When the gas-phase dissociation W(CO)4(PF3) → W(CO)4 + PF3 is calculated with ωB97M-V//ωB97X-D3(BJ) (remark: not checked against measurements), the bond dissociation energy at 0 K is 1.77 eV. We ran scalar-relativistic CCSD(T) on an isolated pair of neutral He and B atoms (lowest electronic state found, head-on collision, by centre-of-mass energy) (remark: not checked against measurements) and found that its classical turning point at 1 eV is 1.549 Å, its classical turning point at 3 eV is 1.091 Å, its classical turning point at 10 eV is 0.769 Å, its classical turning point at 30 eV is 0.562 Å, its classical turning point at 100 eV is 0.365 Å and its classical turning point at 300 eV is 0.2073 Å.